4H-SiC in P63mc, interstitial Si, 4H polytype, charge +1, spin 1/2, about C1 symmetry, nucleus: C with 5 Si at 1.86 to 2.04 Å, 2.0 Å from the atom with the most spin
functional: PBEsol on HSE06 geometries
remark: this charge is never the stable one; probably depends on the cell's size; sensitive to the k-mesh; rough, as it's sensitive to the k-mesh
isotropic ¹³C hyperfine coupling a: 63.1 MHz
axial ¹³C hyperfine coupling b (A∥ = a + 2b): -0.71 MHz

C in Fd-3m, Mg–S defect pair (Mg_C–S_C), charge +1, spin 1/2, about C3v symmetry, nucleus: C with 4 C at 1.50 to 1.60 Å and 1 Mg at 1.95 Å, 1.59 Å from the atom with the most spin, mean of 3 alike
functional: HSE06
isotropic ¹³C hyperfine coupling a: -2.29 MHz
axial ¹³C hyperfine coupling b (A∥ = a + 2b): 2.94 MHz
net spin on the atom (in its Voronoi cell): 0.018 electrons
net p spin on the atom (in its PAW sphere): 0.010 electrons